{"compound": "MoSi2-type Au₂Al", "method": "r2SCAN+SOC", "electronic DOS in a window of about ±0.2 eV centered on the Fermi energy [states/eV per atom]": 0.229, "⟨vF⟩ [10⁵ m/s]": 11.78}
{"compound": "ZrMoSe3Te", "space_group": "P3m1", "system": "+1.5% shear strain between [1-100] and [0001]", "method": "rVV10", "electronic DOS in a window of about ±0.2 eV centered on the Fermi energy [states/eV per atom]": 0.381, "strain energy Es [meV per atom]": 0.126, "shear stress [GPa]": 0.110}
{"compound": "Sc₄BS₃", "space_group": "Cmmm", "method": "TM", "electronic DOS in a window of about ±0.2 eV centered on the Fermi energy [states/eV per atom]": 0.270}
{"compound": "BaSrPtGe", "space_group": "R3m", "method": "r²SCAN", "electronic DOS in a window of about ±0.2 eV centered on the Fermi energy [states/eV per atom]": 0.625, "⟨vF⟩ [10⁵ m/s]": 3.173, "Drude plasma energy ħω_p averaged over directions [eV]": 2.464, "intraband plasma energy for polarisation parallel to the basal plane [eV]": 2.989, "(ρλ)_avg over directions [10⁻¹⁶ Ω m²]": 42.16, "basal-plane resistivity scaling figure of merit (ρ0λ) [10⁻¹⁶ Ω m²]": 29.59}
{"compound": "fcc Ag", "system": "[110] axis strained uniaxially by +1%", "method": "TPSS", "electronic DOS in a window of about ±0.2 eV centered on the Fermi energy [states/eV per atom]": 0.268, "⟨vF⟩ [10⁵ m/s]": 14.11, "Drude plasma energy ħω_p averaged over directions [eV]": 9.098, "(ρλ)_avg over directions [10⁻¹⁶ Ω m²]": 8.534, "measured": "unstrained Ag (Fm-3m): plasma energy = 8.88 eV (Drude fit to reflectance)"}
{"compound": "RuWO₅", "space_group": "Amm2", "method": "GGA-PBEsol", "electronic DOS in a window of about ±0.2 eV centered on the Fermi energy [states/eV per atom]": 0.245, "VRH shear modulus G [GPa]": 93.36, "aggregate Young's modulus Y (VRH) [GPa]": 245.2, "Hill-averaged Poisson ratio": 0.313, "longitudinal acoustic velocity (polycrystalline average) [km s⁻¹]": 7.115, "polycrystalline shear wave velocity [km s⁻¹]": 3.710}
{"compound": "Sn₃Ge₅", "space_group": "Amm2", "method": "PBEsol+SOC", "electronic DOS in a window of about ±0.2 eV centered on the Fermi energy [states/eV per atom]": 0.090}
{"compound": "TaNbC2", "space_group": "R3m", "method": "r²SCAN", "electronic DOS in a window of about ±0.2 eV centered on the Fermi energy [states/eV per atom]": 0.085}
{"compound": "Nb3PtN", "space_group": "Pmmm", "method": "HSE", "electronic DOS in a window of about ±0.2 eV centered on the Fermi energy [states/eV per atom]": 0.455}
{"compound": "Mo₆PtGa", "space_group": "Pm-3", "method": "HSE", "remark": "doubtful", "electronic DOS in a window of about ±0.2 eV centered on the Fermi energy [states/eV per atom]": 0.443}
{"compound": "SrMgCu2Cd2", "space_group": "P-3m1", "method": "r2SCAN+SOC", "electronic DOS in a window of about ±0.2 eV centered on the Fermi energy [states/eV per atom]": 0.423}
{"compound": "MoPt₃", "space_group": "P4/mmm", "method": "BEEF-vdW", "electronic DOS in a window of about ±0.2 eV centered on the Fermi energy [states/eV per atom]": 0.777, "⟨vF⟩ [10⁵ m/s]": 5.387}
{"compound": "GeSi₅C₂", "space_group": "Pmm2", "system": "[100] axis strained uniaxially by +1.2%", "method": "AM05", "electronic DOS in a window of about ±0.2 eV centered on the Fermi energy [states/eV per atom]": 0.131, "strain energy Es [meV per atom]": 0.525, "uniaxial normal stress (compression negative) [GPa]": 0.618}
{"compound": "AuCu3Hg4", "space_group": "P4/mmm", "method": "HSE", "electronic DOS in a window of about ±0.2 eV centered on the Fermi energy [states/eV per atom]": 0.211}
{"compound": "BaCu₂InS₄", "space_group": "I222", "method": "HSE", "electronic DOS in a window of about ±0.2 eV centered on the Fermi energy [states/eV per atom]": 0.347}
{"compound": "Sc₂IrCu", "space_group": "Fm-3m", "system": "+1.6% (110) biaxial strain", "method": "revTPSS", "electronic DOS in a window of about ±0.2 eV centered on the Fermi energy [states/eV per atom]": 0.603, "⟨vF⟩ [10⁵ m/s]": 4.790}